We ran MACE-MPA-0 (machine-learned potential) on ScNi2Pt3 (Cmmm) (remark: doubtful: the cell and its end members may not have kept one structure) and found that its energy of mixing from ScNi5 and ScPt5 in the P6/mmm structure is -96.72 meV/atom.